At the r²SCAN+rVV10 shifted to the HSE06 gap level, C16H24CoN6O12 [P-1, No. 2] shows a refractive index extrapolated to infinite wavelength of 1.64, an optical dielectric constant of 2.70, a refractive index n (λ = 589 nm) of 1.67, an optical anisotropy Δn in the long-wavelength limit of 0.315, a birefringence value (Δn) at λ = 589 nm of 0.340 and a Vd of 38.
At the r²SCAN+rVV10 shifted to the HSE06 gap level, K2SrMgCl6 [P21/c, No. 14] shows a refractive index extrapolated to infinite wavelength of 1.64, an optical dielectric constant of 2.68, a refractive index n (λ = 589 nm) of 1.66, an optical anisotropy Δn in the long-wavelength limit of 0.002, a birefringence value (Δn) at λ = 589 nm of 0.002 and a Vd of 49.